First-principles data

| crystal | system | functional | remark | mixing energy relative to isostructural Hf2SnS6 and Hf2SnO6 sheets [meV per atom] |
|---|---|---|---|---|
| Hf2SnSO5 | two-dimensional crystal | DFT-PBEsol | - | 47.69 |
| Hf2SnS5O | sheet | DFT-PBE | doubtful: it includes the strain energy of another functional's geometry | 39.45 |